{"compound": "MgSeS", "space_group": "R3m", "method": "r2SCAN with the gap of HSE06, with independent particles", "maximum principal long-wavelength index of refraction": 2.90, "oscillator energy in the single-oscillator model of refractive index dispersion [eV]": 4.8}
{"compound": "ordered Mg0.5Cd0.5S", "space_group": "R3m", "method": "r2SCAN with the gap of HSE06, with independent particles", "maximum principal long-wavelength index of refraction": 2.13, "oscillator energy in the single-oscillator model of refractive index dispersion [eV]": 7.1}
{"compound": "MgIn2Se4 (magnesium indium selenide)", "space_group": "R-3m", "method": "r2SCAN with the gap of HSE06, with independent particles", "maximum principal long-wavelength index of refraction": 2.70, "oscillator energy in the single-oscillator model of refractive index dispersion [eV]": 4.8}
{"compound": "dolomite-type barium titanium borate", "method": "r2SCAN with the gap of HSE06, with independent particles", "maximum principal long-wavelength index of refraction": 1.93, "oscillator energy in the single-oscillator model of refractive index dispersion [eV]": 8.6}
{"compound": "zinc beryllium nitride ZnBe2N2", "space_group": "P-3m1", "method": "r2SCAN with the gap of HSE06, with independent particles", "maximum principal long-wavelength index of refraction": 2.37, "oscillator energy in the single-oscillator model of refractive index dispersion [eV]": 8.7}
{"compound": "AlSiCN", "space_group": "P3m1", "method": "r2SCAN with the gap of HSE06, with independent particles", "maximum principal long-wavelength index of refraction": 2.26, "oscillator energy in the single-oscillator model of refractive index dispersion [eV]": 9.0}
{"compound": "Ga2O3", "space_group": "Ia-3", "method": "r2SCAN with the gap of HSE06, with independent particles", "maximum principal long-wavelength index of refraction": 1.90, "oscillator energy in the single-oscillator model of refractive index dispersion [eV]": 10.9}
{"compound": "LiLa2NbO6", "space_group": "P21/c", "method": "r2SCAN with the gap of HSE06, with independent particles", "maximum principal long-wavelength index of refraction": 2.12, "oscillator energy in the single-oscillator model of refractive index dispersion [eV]": 9.0}
{"compound": "lanthanum zirconium sulfide La2ZrS5", "space_group": "Pnma", "system": "gap: G0W0", "method": "r2SCAN+rVV10 with the gap of G₀W₀@r2SCAN, with independent particles", "maximum principal long-wavelength index of refraction": 2.81, "oscillator energy in the single-oscillator model of refractive index dispersion [eV]": 5.5}
{"compound": "gamma-lanthanum metaborate", "method": "r2SCAN with the gap of HSE06, with independent particles", "maximum principal long-wavelength index of refraction": 1.81, "oscillator energy in the single-oscillator model of refractive index dispersion [eV]": 13.8}
{"compound": "Li2Mg2S3", "space_group": "R-3m", "system": "gap: G0W0", "method": "r2SCAN with the gap of G₀W₀@r2SCAN, with independent particles", "maximum principal long-wavelength index of refraction": 2.07, "oscillator energy in the single-oscillator model of refractive index dispersion [eV]": 9.0}
{"compound": "Be2SiS4", "space_group": "I-4", "method": "r2SCAN+rVV10 with the gap of HSE06, with independent particles", "maximum principal long-wavelength index of refraction": 2.32, "oscillator energy in the single-oscillator model of refractive index dispersion [eV]": 7.8}